We ran r²SCAN on InAl2B2As5 (#160) and found that its a-axis lattice constant is 3.818 Å and its c lattice constant is 48.10 Å. When Y3Au2Al7 (R-3m) is calculated with r²SCAN, the a-axis lattice constant is 5.537 Å and the c lattice constant is 26.07 Å. When Ga3Al2N2P3 (Cm) is calculated with r²SCAN, the a-axis lattice constant is 11.95 Å, the b-axis length is 3.562 Å and the c lattice constant is 8.741 Å. We ran r²SCAN on a silicon atom occupying an aluminum lattice site (site 4 of 6) in Al6P3AsSb2 (#156) (1-in-18 replacement) and found that its a-axis lattice constant is 4.051 Å, its c lattice constant is 19.93 Å, its average distance from the dopant site to its 4 nearest neighbors is 2.488 Å and its relative change in volume per atom is -0.289 %. We ran r²SCAN on Mg2Rh (#139) and found that its a-axis lattice constant is 3.177 Å, its c lattice constant is 10.01 Å, its density is 4.984 g/cm3, its mean distance to the closest neighbouring atom is 2.666 Å and its smallest interatomic separation is 2.666 Å. We ran HSE06 on an aluminum atom occupying a gallium lattice site (site 1 of 3) in InGa5P6 (#25) (5% Al-doped) and found that its a-axis lattice constant is 3.909 Å, its b-axis length is 11.76 Å, its c lattice constant is 5.537 Å, its average distance from the dopant site to its 4 nearest neighbors is 2.372 Å and its relative change in volume per atom is 0.005 %. We ran r²SCAN on a chlorine atom occupying a nitrogen lattice site (site 8 of 8) in Ta2W5MoN8 (#1) (1-in-16 replacement) and found that its a-axis lattice constant is 2.919 Å, its b-axis length is 6.546 Å, its c lattice constant is 9.778 Å, its average distance from the dopant site to its 6 nearest neighbors is 2.432 Å and its relative change in volume per atom is 4.848 %. We ran r²SCAN on NbTi2Si3C6 (P3m1) and found that its a-axis lattice constant is 3.201 Å and its c lattice constant is 16.12 Å. When Sc4IrNi2 (R-3m) is calculated with r²SCAN, the a-axis lattice constant is 4.456 Å, the c lattice constant is 21.76 Å, the density is 6.516 g/cm3, the mean distance to the closest neighbouring atom is 2.710 Å and the smallest interatomic separation is 2.681 Å. When La5GaSe4 (#87) is calculated with r²SCAN, the a-axis lattice constant is 9.756 Å and the c lattice constant is 6.140 Å. When Sc2TaRh9 (#123) is calculated with r²SCAN, the a-axis lattice constant is 3.884 Å and the c lattice constant is 11.67 Å. When ScNbC2 (#194) is calculated with r²SCAN, the a-axis lattice constant is 3.228 Å, the c lattice constant is 10.44 Å, the density is 5.708 g/cm3, the mean distance to the closest neighbouring atom is 2.256 Å and the smallest interatomic separation is 2.237 Å. We ran r²SCAN on a cadmium atom occupying a calcium lattice site in CaCu3 (#166) (1-in-8 replacement) and found that its a-axis lattice constant is 4.113 Å, its c lattice constant is 14.54 Å, its average distance from the dopant site to its 14 nearest neighbors is 3.190 Å and its relative change in volume per atom is -1.783 %. We ran r²SCAN on a chlorine atom occupying a sulfur lattice site in Cs4SSe (#166) (1-in-4 replacement) and found that its a-axis lattice constant is 5.917 Å, its c lattice constant is 28.90 Å, its average distance from the dopant site to its 8 nearest neighbors is 3.768 Å and its relative change in volume per atom is 2.081 %. We ran HSE06 on Sc4Al4SO11 (#1) (close dopant pair) and found that its a-axis lattice constant is 7.432 Å, its b-axis length is 7.285 Å, its c lattice constant is 7.363 Å and its shortest S···S pair distance d_min is 2.852 Å. We ran r²SCAN on La2AgZn4Ge3 (#115) and found that its a-axis lattice constant is 4.320 Å and its c lattice constant is 10.59 Å. When a silver atom occupying a niobium lattice site (site 2 of 2) in monoclinic Nb6C5 (1-in-18 replacement) is calculated with r²SCAN, the a-axis lattice constant is 5.515 Å, the b-axis length is 9.523 Å, the c lattice constant is 5.506 Å and the relative change in volume per atom is 1.132 %. When a bismuth atom occupying an antimony lattice site (6-fold site) in YPd6Sb4 (#187) (1-in-12 replacement) is calculated with r²SCAN, the a-axis lattice constant is 7.736 Å, the c lattice constant is 4.169 Å, the average distance from the dopant site to its 6 nearest neighbors is 2.835 Å and the relative change in volume per atom is 0.746 %. When K2ScRuO6 (#225) is calculated with r²SCAN, the a-axis lattice constant is 7.952 Å. When TiTaAlC (#187) is calculated with r²SCAN, the a-axis lattice constant is 3.055 Å and the c lattice constant is 13.86 Å. When Ti substituting for Zr in HfZr2Se6 (P-31m) (1 in 6) is calculated with r2SCAN+D3(BJ), the a-axis lattice constant is 6.491 Å, the c lattice constant is 6.168 Å, the average distance from the dopant site to its 6 nearest neighbors is 2.588 Å and the relative change in volume per atom is -1.494 %. When Ti8PdSi2Sb4 (#5) is calculated with r²SCAN, the a-axis lattice constant is 11.45 Å, the b-axis length is 10.31 Å and the c lattice constant is 4.993 Å. When a manganese atom occupying a copper lattice site in chalcopyrite copper indium diselenide (#122) (1-in-8 replacement) is calculated with r²SCAN, the a-axis lattice constant is 5.845 Å, the c lattice constant is 11.76 Å, the average distance from the dopant site to its 4 nearest neighbors is 2.538 Å and the relative change in volume per atom is 2.067 %. When a bromine atom occupying a chlorine lattice site (next to 1 Co) in Cs3CoCl5 (#140) (1-in-20 replacement) is calculated with HSE06, the a-axis lattice constant is 9.406 Å, the c lattice constant is 14.76 Å, the d_avg (doped site to nearest atom) is 2.416 Å and the relative change in volume per atom is 0.751 %.